Relaxed structures from a DFT study of interstitial H near the interface of SiO2 on Si0.75Ge0.25(110) strained to Si

They can include metastable forms and reference structures, such as a clean host or a free molecule. Learned potentials proposed many of the starting structures, and made any amorphous part.

A periodic cell (Ge48H13O146Si256, charge +1), relaxed in HSE06:
463
Lattice="10.8886 11.5491 0 -10.8886 11.5491 0 -0.1192 0.8476 31.2664" pbc="T T T"
Si 1.508 4.093 0.563
Si -2.921 6.084 0.638
Si -9.385 11.872 0.642
Si 1.5 11.873 0.639
Si 1.514 15.645 0.559
Si 2.861 6.036 0.688
Si 1.47 7.903 0.661
Si -8.156 9.883 0.723
Si 2.729 9.884 0.723
Si -2.953 13.72 0.66
Si 7.937 13.717 0.651
Si -2.921 17.633 0.655
Si 2.861 17.591 0.684
Si 1.467 19.455 0.663
Si -4.178 8.038 0.848
Si -2.825 9.944 0.809
Si 8.071 9.944 0.816
Si -7.986 13.755 0.798
Si 2.904 13.754 0.791
Si 6.689 15.689 0.849
Si 6.715 8.04 0.861
Si -4.259 11.777 0.87
Si 6.633 11.774 0.866
Si -4.202 15.691 0.859
Si 0.005 0.307 2.514
Si -1.389 2.206 2.466
Si 0.016 4.126 2.464
Si -1.393 6.028 2.469
Si 0.003 11.855 2.514
Si -1.387 13.756 2.47
Si 0.021 15.674 2.462
Si -1.387 17.576 2.475
Ge 0.016 7.954 2.575
Si -1.348 9.928 2.616
Ge 0.018 19.505 2.578
Si -1.345 21.479 2.622
Si 4.026 6.049 2.721
Si -6.896 9.907 2.706
Si 3.989 9.908 2.707
Si 4.031 17.598 2.715
Ge -5.492 7.997 2.801
Ge 5.391 7.998 2.805
Si -5.542 11.799 2.796
Si 5.348 11.798 2.792
Si -6.836 13.732 2.803
Si 4.054 13.731 2.798
Ge -5.486 15.677 2.827
Ge 5.407 15.677 2.821
Si 1.285 4.164 4.49
Si -2.684 6.047 4.494
Si -9.65 11.82 4.543
Si 1.236 11.821 4.545
Si -2.727 13.745 4.467
Si 8.161 13.745 4.465
Si 1.29 15.713 4.487
Si -2.684 17.595 4.494
Si 2.666 6.049 4.606
Si 1.3 7.945 4.614
Ge -8.242 9.905 4.643
Ge -2.7 9.907 4.599
Ge 2.643 9.905 4.645
Ge 8.188 9.908 4.599
Si -4.098 11.841 4.62
Si 6.789 11.841 4.618
Ge 2.612 13.75 4.647
Si 2.672 17.598 4.602
Si 1.305 19.494 4.612
Si -4.058 7.947 4.674
Si 6.83 7.947 4.67
Ge -8.279 13.751 4.65
Si -4.024 15.683 4.666
Si 6.864 15.682 4.664
Si -0.035 0.244 6.504
Ge -1.42 2.168 6.474
Ge -0.021 4.152 6.491
Si 4.084 6.043 6.498
Si -1.389 6.091 6.46
Si -0.026 7.981 6.548
Si -0.037 11.792 6.508
Ge -1.419 13.718 6.475
Ge -0.017 15.7 6.488
Si -1.383 17.64 6.455
Si 4.088 17.593 6.497
Si -0.021 19.53 6.545
Si -5.451 7.973 6.567
Si 5.434 7.972 6.557
Si -6.798 9.9 6.561
Si -1.373 9.889 6.577
Si 4.088 9.9 6.563
Si -5.425 11.808 6.558
Si 5.462 11.807 6.555
Ge -6.807 13.758 6.587
Ge 4.082 13.757 6.586
Si -5.416 15.696 6.552
Si 5.474 15.696 6.553
Si -1.369 21.438 6.571
Ge -2.764 6.064 8.413
Ge -2.762 17.612 8.404
Si 1.337 4.107 8.473
Ge 2.716 6.051 8.462
Si -4.137 8.009 8.518
Si 1.34 7.999 8.469
Si 6.755 8.009 8.497
Si -8.143 9.874 8.493
Si -2.74 9.899 8.489
Si 2.74 9.874 8.495
Si 8.15 9.899 8.48
Ge -9.535 11.818 8.459
Si -4.091 11.816 8.482
Ge 1.349 11.817 8.465
Si 6.798 11.815 8.478
Si -2.759 13.738 8.459
Si 8.128 13.739 8.458
Si -8.182 13.773 8.524
Si 2.707 13.77 8.523
Si -4.107 15.652 8.481
Si 1.343 15.656 8.468
Si 6.779 15.651 8.485
Ge 2.723 17.601 8.463
Si 1.346 19.548 8.464
Si -1.396 2.188 10.378
Si -0.01 4.085 10.398
Ge -1.34 6.064 10.386
Si 4.08 6.084 10.414
Si 0.02 8.023 10.421
Si 5.427 7.987 10.434
Si -1.373 9.901 10.403
Si -10.917 11.824 10.419
Ge -5.479 11.814 10.433
Si -0.033 11.818 10.428
Ge 5.409 11.812 10.428
Si -1.394 13.735 10.379
Si -0.003 15.629 10.392
Ge -5.467 15.674 10.442
Ge 5.422 15.672 10.448
Ge -1.329 17.61 10.368
Si 4.087 17.636 10.415
Si 0.027 19.572 10.415
Si -1.364 21.453 10.386
Si -5.452 7.987 10.47
Si -6.846 9.86 10.457
Si 4.036 9.863 10.461
Si 4.018 13.749 10.452
Si -6.87 13.752 10.451
Si 1.317 4.098 12.339
Ge 2.67 6.065 12.331
Si -9.524 11.81 12.326
Si 1.345 11.805 12.348
Si -2.749 13.737 12.304
Si 8.136 13.744 12.302
Si 1.338 15.643 12.324
Ge -2.741 17.593 12.349
Ge 2.687 17.613 12.335
Ge -2.75 6.055 12.371
Si -4.141 7.993 12.426
Si 1.307 8.023 12.396
Si 6.767 7.992 12.36
Si -8.17 9.902 12.402
Ge -2.723 9.9 12.376
Si 2.705 9.901 12.407
Ge 8.172 9.909 12.355
Si -4.109 11.835 12.389
Si 6.78 11.84 12.382
Si -8.201 13.742 12.374
Si 2.688 13.728 12.376
Si -4.098 15.638 12.39
Si 6.786 15.644 12.401
Si 1.324 19.571 12.382
Ge -1.365 2.216 14.232
Ge -1.359 13.763 14.232
Si -1.307 17.598 14.242
Si 0.008 4.154 14.284
Ge 4.097 6.045 14.31
Si -1.358 6.064 14.295
Si -0.029 7.981 14.34
Si 5.391 8.035 14.271
Si -5.465 11.824 14.308
Ge 0.021 11.776 14.341
Si 5.421 11.832 14.3
Si -6.832 13.714 14.284
Si 4.056 13.724 14.287
Si -5.46 15.61 14.301
Si 5.428 15.62 14.315
Si 0.041 15.683 14.269
Ge 4.106 17.615 14.318
Si -0.001 19.528 14.331
Si -1.348 21.43 14.311
Ge 0.052 23.353 14.317
Si -5.458 8.035 14.384
Si -6.852 9.92 14.374
Si -1.404 9.863 14.368
Si 4.026 9.939 14.381
Si 6.946 8.017 16.001
Si 1.452 4.09 16.143
Si 1.468 15.649 16.142
Ge -2.732 17.527 16.143
Si 2.708 6.036 16.237
Ge -2.814 6.059 16.18
Si 8.163 9.981 16.206
Si -4.131 11.822 16.237
Si 6.754 11.832 16.227
Si -8.103 13.719 16.242
Si 2.785 13.716 16.247
Si -4.146 15.621 16.23
Si 6.741 15.64 16.248
Si -2.814 9.903 16.25
Si -9.524 11.849 16.321
Si 1.35 11.857 16.337
Ge -2.679 13.734 16.251
Ge 8.204 13.746 16.252
Si 2.741 17.582 16.258
Ge 1.319 19.52 16.347
Si -4.204 8.018 16.384
Ge 1.288 7.973 16.359
Si -8.169 9.926 16.361
Si 2.693 9.923 16.371
H 6.052 8.151 17.383
Si -1.378 5.938 18.037
Si -1.346 17.493 18.042
Si 0.177 4.192 18.06
Si 0.203 15.741 18.062
Si -1.226 2.324 18.163
Si 3.989 5.895 18.179
Si -0.241 7.976 18.248
Si -1.489 9.976 18.163
Si -5.43 11.787 18.196
Si 5.474 11.801 18.201
Si -6.765 13.718 18.188
Si 4.126 13.729 18.191
Si -1.224 13.887 18.165
Si -5.419 15.631 18.209
Si 5.456 15.655 18.22
Si 4.042 17.53 18.201
Si -0.212 19.527 18.235
Si -1.456 21.521 18.163
Si -0.022 23.371 18.247
Si -0.052 11.822 18.258
Si -5.604 7.944 18.368
Si -6.889 9.974 18.371
Si 3.935 10.057 18.406
Si 5.012 7.929 18.619
O -2.291 5.495 19.338
O -2.311 17.069 19.31
H -7.681 13.736 19.366
H 3.211 13.699 19.368
O -2.252 14.321 19.377
O 8.635 14.296 19.378
O 0.993 4.317 19.502
O 3.084 5.885 19.546
O 8.518 10.108 19.528
O -4.452 11.733 19.517
O 6.437 11.723 19.528
O 1.053 15.883 19.478
O -2.36 10.121 19.556
O -10.027 11.597 19.613
O 6.395 15.643 19.578
O -4.496 15.658 19.574
O 3.116 17.509 19.555
O -7.762 10.291 19.743
O 0.786 11.614 19.658
O -4.8 7.686 19.798
O 3.087 10.4 19.772
Si -2.918 4.122 19.927
O 5.951 7.64 19.914
Si -2.918 15.694 19.92
Si 1.875 5.302 20.44
Si 1.918 16.881 20.425
Si 0.279 7.93 20.525
Si -3.466 10.871 20.459
Si 7.437 10.863 20.456
Si 0.288 19.477 20.519
Si -9.113 10.662 20.572
Si 1.719 10.696 20.608
O 1.024 6.558 20.985
O 1.091 9.258 20.973
O 1.022 18.102 20.982
O 1.082 20.812 20.972
H -1.032 7.966 21.193
H -1.033 19.508 21.172
Si -4.781 8.201 21.327
O -4.243 9.725 21.29
O 6.668 9.71 21.288
Si 6.074 8.222 21.425
O -2.606 4.133 21.482
O -2.817 11.911 21.506
O 8.092 11.892 21.507
O -2.601 15.725 21.473
O 2.458 4.498 21.694
O 2.492 16.063 21.676
O -8.936 11.471 21.945
O -6.258 8.229 22.001
O 1.894 11.476 21.994
O 4.598 8.313 22.078
O -3.898 7.231 22.293
O -3.944 18.784 22.369
O -7.807 13.65 22.597
O 3.07 13.652 22.585
O -5.962 15.529 22.568
O 4.941 15.517 22.564
Si 3.348 15.236 22.741
Si -7.553 15.234 22.753
Si -2.169 4.608 22.941
Si -2.18 16.179 22.943
O -1.711 6.167 23.008
Si -3.196 12.395 23.002
Si 7.702 12.388 23
O -4.282 13.582 23
O 6.616 13.571 22.987
O -1.726 17.74 23.024
Si -8.82 12.527 23.162
Si 2.053 12.552 23.188
O -0.936 3.72 23.455
Si -2.789 7.283 23.492
O -0.954 15.29 23.467
Si -2.802 18.84 23.539
O 0.695 1.691 23.633
Si -6.441 8.348 23.608
Si -4.821 14.977 23.591
Si 6.079 14.964 23.589
Si 4.423 8.391 23.688
O -2.472 8.875 23.662
O 0.69 13.279 23.656
O -2.489 20.432 23.696
O -3.534 4.388 23.802
O -3.877 11.172 23.771
O 7.006 11.173 23.768
O -1.865 12.837 23.771
O 9.03 12.823 23.775
O -3.551 15.959 23.792
O -7.675 9.298 23.975
O 3.184 9.326 24.06
Si -0.686 2.294 24.182
O 4.098 6.903 24.249
O -5.062 8.928 24.241
Si -0.703 13.862 24.192
O 4.108 18.429 24.216
O 2.931 4.061 24.281
O 5.813 8.957 24.309
O 2.939 15.604 24.27
Si -3.661 9.725 24.407
Si 7.224 9.746 24.445
O -8.222 11.777 24.466
O 2.66 11.817 24.497
O 0.793 21.607 24.838
O 0.772 10.125 24.915
H 0.377 20.747 24.896
O -3.054 6.854 25.05
H 0.341 9.275 24.992
Si -8.5 10.265 24.977
Si 2.368 10.318 25.044
O -5.55 14.834 25.037
O 5.342 14.814 25.031
O -3.056 18.408 25.091
Si -6.991 15.359 25.566
Si 3.903 15.352 25.557
O -0.776 2.542 25.786
Si 3.591 6.708 25.779
O -0.792 14.096 25.796
Si 3.617 18.254 25.753
O 1.988 6.94 25.881
O 2.015 18.506 25.877
O -3.296 9.948 25.962
O 7.604 9.992 25.989
O -0.604 7.163 26.145
O -0.586 18.704 26.145
O -1.82 4.888 26.34
O 4.01 5.243 26.316
Si -2.082 6.481 26.294
O 4.023 16.788 26.299
Si -2.066 18.035 26.321
O -1.82 16.441 26.362
O -8.007 10.019 26.503
H -4.229 12.275 26.482
H 6.615 12.291 26.524
O -7.619 14.245 26.529
O 3.268 14.246 26.527
O -6.504 7.848 26.582
O 4.333 7.862 26.614
O 2.877 10.077 26.565
Si -1.424 3.448 26.96
Si 0.794 7.043 26.959
Si -4.117 10.909 26.992
Si 6.763 10.926 27.029
Si -1.427 14.999 26.977
Si 0.817 18.591 26.954
O -5.569 10.277 27.198
O 5.33 10.255 27.236
Si -6.803 9.274 27.286
Si 4.068 9.289 27.327
O -2.761 7.041 27.642
O 8.137 14.36 27.643
O -2.755 14.364 27.657
O -2.733 18.603 27.67
O -9.495 12.869 27.817
O 1.394 12.866 27.817
O 0.858 5.793 27.948
O 1.004 8.333 27.892
O 0.885 17.327 27.925
O 1.008 19.872 27.902
Si 2.665 13.845 27.957
Si -8.227 13.851 27.959
O -0.4 3.598 28.205
O -0.396 15.147 28.215
O -3.39 10.907 28.433
O 7.498 10.928 28.463
O -1.004 12.046 28.571
O 9.889 12.05 28.58
O 2.181 3.655 28.711
O -1.199 9.45 28.735
O 2.187 15.194 28.719
O -1.196 21.004 28.732
Si 0.793 4.47 28.842
O -7.022 8.882 28.844
O 3.762 13.059 28.85
Si 0.804 16.018 28.839
O -3.493 4.961 28.945
O 3.853 8.889 28.882
O -7.132 13.068 28.857
Si -3.461 6.557 29.006
Si -10.327 12.136 28.985
Si 0.556 12.136 28.984
Si -3.427 14.924 29.021
Si 7.467 14.915 29.011
O -3.498 16.52 28.951
Si -3.456 18.115 29.022
O -4.968 7.142 29.096
Si 0.363 9.201 29.076
Si -1.948 10.836 29.102
Si 8.948 10.841 29.114
O -4.949 14.417 29.111
O 5.945 14.407 29.103
O -4.962 18.706 29.1
Si 0.364 20.75 29.075
O 1.127 22.176 29.147
O 1.122 10.628 29.155
Si -6.122 7.99 29.856
Si 4.771 7.991 29.873
Si -6.082 13.639 29.94
Si 4.811 13.632 29.934
O -2.573 6.993 30.302
O -2.574 14.484 30.338
O 8.318 14.474 30.329
O -2.571 18.544 30.321
O 0.553 4.841 30.396
O -10.201 12.886 30.414
O 0.678 12.887 30.414
O 0.563 16.404 30.389
O 0.492 8.522 30.533
O 0.488 20.079 30.536
O 3.792 6.979 30.676
O -2.048 10.928 30.705
O 8.86 10.921 30.718
O 3.779 18.538 30.661
O -5.372 12.48 30.808
O 5.521 12.473 30.804
O -5.375 8.998 30.871
O 5.518 8.999 30.885
H -7.324 10.752 30.857
H 3.565 10.755 30.86
O -6.895 14.618 30.936
O 3.997 14.61 30.93
H -5.294 16.581 31.009
H 5.59 16.577 31.003

A periodic cell (Ge48H13O146Si256, net moment 1 μB), relaxed in HSE06:
463
Lattice="10.8886 11.5491 0 -10.8886 11.5491 0 -0.1192 0.8476 31.2664" pbc="T T T"
Si 1.494 4.097 0.566
Si -2.923 6.086 0.634
Si 1.494 11.877 0.635
Si 7.932 13.722 0.649
Si 1.516 15.658 0.56
Si 2.848 6.039 0.693
Si 1.461 7.909 0.666
Si -8.159 9.886 0.731
Si 2.726 9.887 0.717
Si -9.4 11.867 0.652
Si -2.966 13.729 0.695
Si -2.927 17.649 0.658
Si 2.872 17.598 0.683
Si 1.47 19.455 0.667
Si -4.177 8.043 0.847
Si 8.059 9.944 0.807
Si -2.829 9.951 0.815
Si -8.014 13.755 0.822
Si 2.899 13.76 0.786
Si 6.685 15.694 0.848
Si 6.695 8.047 0.862
Si -4.266 11.782 0.888
Si 6.626 11.779 0.859
Si -4.208 15.704 0.872
Si -0.006 0.304 2.521
Si -1.394 2.207 2.466
Si 0.008 4.129 2.467
Si -1.399 6.031 2.47
Si 0.003 11.858 2.514
Si -1.384 13.762 2.483
Si 0.023 15.681 2.464
Si -1.391 17.58 2.476
Ge 0.011 7.957 2.58
Si -1.35 9.933 2.62
Ge 0.018 19.506 2.58
Si -1.353 21.475 2.616
Si 4.019 6.052 2.723
Si -6.898 9.905 2.714
Si 3.987 9.911 2.699
Si 4.035 17.601 2.716
Ge -5.488 7.998 2.803
Ge 5.385 8 2.812
Si -5.55 11.8 2.809
Si 5.346 11.801 2.786
Si -6.843 13.735 2.816
Si 4.051 13.733 2.793
Ge -5.493 15.683 2.837
Ge 5.407 15.676 2.822
Si 1.283 4.165 4.493
Si -2.685 6.047 4.497
Si -9.651 11.818 4.547
Si 1.238 11.822 4.543
Si -2.726 13.748 4.476
Si 8.163 13.745 4.465
Si 1.292 15.715 4.489
Si -2.683 17.595 4.498
Si 2.664 6.05 4.61
Si 1.299 7.946 4.615
Ge -2.699 9.909 4.605
Ge 2.643 9.905 4.634
Ge 8.187 9.905 4.598
Si -4.099 11.842 4.627
Si 6.79 11.84 4.61
Ge 2.614 13.751 4.647
Si 2.676 17.599 4.604
Si 1.306 19.492 4.616
Si -4.057 7.948 4.678
Si 6.829 7.945 4.676
Ge -8.242 9.902 4.651
Ge -8.282 13.751 4.663
Si -4.026 15.684 4.673
Si 6.864 15.681 4.666
Si -0.032 0.24 6.509
Ge -1.414 2.166 6.473
Ge -0.017 4.151 6.496
Si 4.087 6.042 6.5
Si -1.387 6.088 6.463
Si -0.025 7.978 6.55
Si 4.093 9.897 6.544
Si -0.033 11.792 6.506
Si 5.467 11.804 6.546
Ge -1.415 13.717 6.481
Ge -0.012 15.699 6.491
Si -1.382 17.636 6.458
Si 4.092 17.591 6.501
Si -0.018 19.525 6.549
Si -5.447 7.971 6.573
Si 5.44 7.969 6.568
Si -6.795 9.898 6.568
Si -1.37 9.889 6.581
Si -5.422 11.806 6.566
Ge -6.805 13.756 6.597
Ge 4.086 13.754 6.585
Si -5.414 15.694 6.56
Si 5.477 15.693 6.556
Si -1.366 21.434 6.57
Ge -2.758 6.059 8.419
Ge -2.753 17.607 8.41
Si 1.344 4.104 8.477
Ge 2.725 6.048 8.467
Si -4.129 8.005 8.523
Si 1.345 7.994 8.467
Si 6.763 8.003 8.512
Si -8.139 9.87 8.5
Si -2.733 9.896 8.496
Si 2.748 9.867 8.468
Si 8.16 9.892 8.48
Ge -9.532 11.812 8.466
Si -4.085 11.813 8.489
Ge 1.357 11.812 8.459
Si 6.81 11.81 8.463
Si -2.754 13.736 8.465
Si 8.138 13.735 8.457
Si -8.178 13.767 8.534
Si 2.713 13.766 8.524
Si -4.103 15.648 8.488
Si 6.786 15.645 8.487
Si 1.348 15.652 8.471
Ge 2.73 17.596 8.469
Si 1.351 19.542 8.47
Si -1.385 2.183 10.378
Si 0.002 4.08 10.405
Ge -1.333 6.056 10.391
Si 4.096 6.083 10.414
Si 0.028 8.014 10.421
Si -1.363 9.895 10.409
Si 4.056 9.85 10.415
Si -10.911 11.814 10.429
Ge -5.471 11.808 10.44
Si -0.022 11.814 10.423
Ge 5.423 11.805 10.407
Si -1.385 13.73 10.382
Si 4.03 13.739 10.45
Si 0.007 15.625 10.397
Ge -1.324 17.604 10.377
Si 4.098 17.628 10.421
Si 0.037 19.563 10.422
Si -1.358 21.441 10.391
Si -5.443 7.981 10.475
Si 5.45 7.979 10.462
Si -6.837 9.854 10.463
Si -6.863 13.746 10.461
Ge -5.459 15.667 10.45
Ge 5.431 15.664 10.452
Si 1.345 4.099 12.338
Ge 2.7 6.062 12.335
Si 2.727 9.885 12.342
Si -9.52 11.797 12.339
Si 1.371 11.793 12.328
Si -2.742 13.731 12.306
Si 8.148 13.738 12.301
Si 1.356 15.632 12.325
Ge 2.706 17.604 12.347
Ge -2.742 6.045 12.378
Si -4.131 7.985 12.432
Si 1.324 8.011 12.388
Si 6.766 7.981 12.417
Si -8.159 9.892 12.408
Ge -2.713 9.891 12.384
Ge 8.18 9.891 12.357
Si -4.1 11.827 12.396
Si 6.796 11.828 12.358
Si -8.192 13.729 12.386
Si 2.708 13.722 12.38
Si -4.089 15.632 12.399
Si 6.795 15.636 12.407
Ge -2.731 17.59 12.359
Si 1.339 19.559 12.39
Ge -1.322 2.217 14.208
Ge -1.338 13.748 14.224
Si -1.295 17.58 14.25
Si 0.043 4.157 14.284
Si -1.348 6.05 14.302
Ge 4.126 6.055 14.313
Si -0.015 7.959 14.336
Si 4.047 9.906 14.287
Si -5.454 11.812 14.318
Ge 0.039 11.761 14.311
Si 5.444 11.817 14.27
Si -6.819 13.707 14.295
Si 4.089 13.712 14.288
Si -5.445 15.603 14.314
Si 5.45 15.617 14.333
Si 0.056 15.673 14.265
Ge 4.119 17.613 14.341
Si 0.008 19.512 14.33
Si -1.361 21.397 14.324
Ge 0.044 23.32 14.323
Si -5.439 8.032 14.397
Si 5.453 8.022 14.375
Si -1.383 9.847 14.369
Si -6.844 9.909 14.384
Si 6.843 11.842 16.135
Si 1.489 15.628 16.134
Ge -2.734 17.553 16.121
Si 1.479 4.095 16.154
Ge -2.785 6.061 16.211
Si 2.686 9.891 16.217
Si 8.117 9.903 16.186
Si -4.105 11.804 16.24
Si -8.102 13.704 16.249
Ge -2.653 13.713 16.247
Si 2.813 13.696 16.245
Ge 8.268 13.757 16.239
Si -4.098 15.61 16.224
Si 2.758 6.024 16.252
Si 6.805 7.954 16.322
Si -2.766 9.902 16.274
Si -9.526 11.834 16.323
Si 1.379 11.841 16.289
Si 6.778 15.622 16.264
Si 2.733 17.579 16.274
Ge 1.304 7.942 16.352
Si -4.175 8.02 16.398
Si -8.174 9.91 16.366
Ge 1.29 19.518 16.376
H 5.485 10.49 16.907
Si 4.402 9.877 17.792
Si 0.205 15.76 18.042
Si -1.358 17.491 18.022
Si 0.223 4.242 18.084
Si -1.345 5.971 18.08
Si -1.541 21.579 18.145
Si -1.17 2.35 18.165
Si 4.111 5.925 18.159
Si -1.42 10.003 18.189
Si -5.417 11.761 18.189
Si 0.041 11.845 18.242
Si -6.744 13.696 18.18
Si -1.185 13.881 18.151
Si -5.387 15.597 18.189
Si 5.468 15.577 18.223
Si 4.059 17.476 18.2
Si -0.027 23.369 18.25
Si 5.436 7.821 18.279
Si -0.178 8.007 18.293
Si 3.981 13.75 18.303
Si -0.28 19.559 18.26
Si -5.602 7.912 18.364
Si -6.883 9.95 18.368
H 2.9 14.2 19.231
Si 4.514 11.645 19.283
O -2.293 17.031 19.305
O -2.283 5.497 19.354
O 8.301 10.277 19.398
H -7.65 13.718 19.366
O -2.204 14.285 19.382
O 8.648 14.294 19.353
O 1.067 4.455 19.499
O -4.439 11.712 19.512
O 1.013 15.916 19.481
O 3.254 5.912 19.556
O -2.312 10.138 19.571
O -10.021 11.588 19.608
O 1.019 11.715 19.559
O -4.467 15.598 19.565
O 6.405 15.622 19.584
O 3.149 17.455 19.57
O -7.753 10.281 19.743
O -4.8 7.674 19.801
O 6.108 7.667 19.79
O 6.046 11.651 19.835
Si -2.906 4.111 19.917
Si -2.892 15.654 19.913
Si 2.003 5.403 20.426
Si 1.915 16.876 20.424
Si 0.649 8.157 20.488
Si -3.443 10.868 20.456
Si 7.291 10.863 20.502
O 3.462 11.374 20.502
Si 0.289 19.484 20.523
O 1.723 9.385 20.615
Si -9.105 10.658 20.566
Si 1.901 10.993 20.706
O 1.245 6.722 20.972
O 1.057 18.125 20.979
O 1.085 20.816 20.981
H -1.017 19.508 21.21
Si 6.112 8.136 21.333
Si -4.776 8.201 21.323
O -4.212 9.714 21.285
H -0.491 8.462 21.379
O 6.743 9.617 21.366
O -2.586 4.093 21.472
O -2.809 11.912 21.51
O 8.029 11.902 21.493
O -2.579 15.688 21.473
O 2.489 4.558 21.699
O 2.446 16.033 21.682
O -8.93 11.472 21.94
O 4.625 8.205 21.985
O -6.251 8.25 22.001
O 1.44 11.539 22.148
O -3.907 7.225 22.296
O -3.94 18.701 22.328
O 4.89 15.452 22.549
O 2.968 13.612 22.608
O -7.833 13.672 22.562
O -5.957 15.518 22.568
Si -7.551 15.249 22.742
Si 3.294 15.192 22.74
Si -2.185 4.605 22.926
Si -2.185 16.169 22.94
O -1.713 6.163 22.973
Si -3.185 12.388 23.005
Si 7.686 12.383 22.999
O -4.272 13.572 23.012
O 6.604 13.568 23.026
O -1.714 17.723 23.023
Si -8.827 12.541 23.144
Si 1.94 12.566 23.293
O -0.967 3.724 23.485
Si -2.785 7.275 23.48
O -0.979 15.291 23.52
Si -2.815 18.811 23.508
O 0.685 1.699 23.622
Si 4.427 8.338 23.59
Si -6.435 8.36 23.606
Si -4.821 14.968 23.591
Si 6.05 14.968 23.583
O -2.464 8.865 23.656
O -2.502 20.402 23.66
O -3.576 4.418 23.758
O -3.867 11.162 23.771
O 7.003 11.163 23.771
O -1.849 12.822 23.774
O 9.029 12.808 23.755
O -3.561 15.96 23.786
O 3.183 9.286 23.945
O 0.704 13.369 23.918
O -7.656 9.324 23.98
Si -0.7 2.286 24.179
O 4.095 6.877 24.219
O -5.051 8.918 24.249
O 5.793 8.93 24.238
O 4.092 18.443 24.208
O 2.931 4.046 24.279
Si -0.756 13.883 24.278
O 2.918 15.596 24.269
Si -3.649 9.715 24.405
Si 7.204 9.712 24.398
O -8.221 11.806 24.456
O 2.647 11.754 24.501
H 0.403 20.753 24.816
O 0.802 21.622 24.826
H 0.367 9.153 24.862
O 0.777 10.016 24.877
O -3.034 6.842 25.041
Si 2.372 10.233 24.981
Si -8.493 10.293 24.969
O -5.55 14.815 25.036
O 5.331 14.849 25.037
O -3.075 18.4 25.072
Si -6.99 15.344 25.561
Si 3.883 15.365 25.556
Si 3.586 18.268 25.739
O -0.786 2.516 25.788
Si 3.618 6.698 25.759
O 2.019 6.958 25.888
O -0.912 14.091 25.87
O 1.984 18.52 25.852
O -3.282 9.94 25.961
O 7.571 9.929 25.955
O -0.584 7.14 26.134
O -0.616 18.714 26.149
O -1.818 4.874 26.336
O 4.018 5.23 26.304
Si -2.066 6.469 26.286
O 3.985 16.804 26.294
Si -2.101 18.054 26.32
O -1.868 16.462 26.407
O -8.012 10.05 26.502
O 2.886 9.982 26.498
H -4.212 12.27 26.472
H 6.647 12.259 26.478
O -7.617 14.236 26.534
O 3.26 14.256 26.531
O 4.398 7.828 26.595
O -6.539 7.858 26.577
Si 0.794 18.594 26.942
Si -1.423 3.435 26.959
Si 0.811 7.04 26.956
Si -4.109 10.904 26.983
Si 6.765 10.895 26.991
Si -1.495 15.025 27.037
O -5.567 10.277 27.173
O 5.315 10.265 27.222
Si -6.812 9.289 27.277
Si 4.088 9.253 27.294
O -2.745 7.034 27.635
O 8.135 14.357 27.645
O -2.817 14.38 27.708
O -2.771 18.633 27.666
O -9.494 12.863 27.822
O 1.378 12.87 27.81
O 0.88 5.779 27.932
O 0.992 8.321 27.904
O 0.87 17.318 27.898
O 1.011 19.862 27.904
Si -8.225 13.843 27.964
Si 2.648 13.85 27.955
O -0.396 3.594 28.201
O -0.444 15.165 28.26
O -3.4 10.901 28.432
O 7.506 10.898 28.424
O -1.016 12.047 28.57
O 9.888 12.039 28.576
O 2.183 3.645 28.718
O -1.209 9.451 28.741
O 2.158 15.193 28.719
O -1.19 20.993 28.731
Si 0.798 4.465 28.838
O -7.016 8.904 28.84
O 3.745 13.066 28.85
Si 0.782 16.03 28.842
O -3.51 4.965 28.935
O 3.849 8.873 28.852
O -7.131 13.063 28.866
Si -3.459 6.561 28.997
Si -10.329 12.128 28.988
Si 0.545 12.136 28.978
Si 7.458 14.918 29.006
O -3.487 16.547 28.991
Si -3.462 18.142 29.032
O -4.962 7.161 29.082
Si 0.353 9.2 29.077
O 1.113 10.628 29.142
Si -1.959 10.838 29.104
Si 8.944 10.827 29.099
O 5.937 14.406 29.095
Si -3.463 14.952 29.072
O -4.975 18.709 29.116
Si 0.37 20.742 29.076
O 1.129 22.17 29.148
O -4.991 14.474 29.157
Si -6.117 8.004 29.848
Si 4.752 7.994 29.873
Si 4.801 13.636 29.928
Si -6.104 13.649 29.963
O -2.574 6.988 30.297
O 8.311 14.484 30.325
O -2.575 18.583 30.324
O 0.551 4.844 30.39
O -10.21 12.877 30.419
O 0.67 12.885 30.409
O -2.599 14.489 30.37
O 0.565 16.438 30.39
O 0.482 8.532 30.538
O 0.494 20.075 30.538
O 3.769 6.984 30.672
O -2.06 10.938 30.706
O 8.836 10.913 30.701
O 3.784 18.552 30.653
H 3.549 10.756 30.844
O -5.371 12.493 30.818
O 5.513 12.477 30.797
O -5.371 9.007 30.867
O 5.491 9.005 30.889
H -7.329 10.762 30.863
O 3.993 14.618 30.925
O -6.929 14.612 30.957
H -5.304 16.579 31.024
H 5.587 16.583 31.002
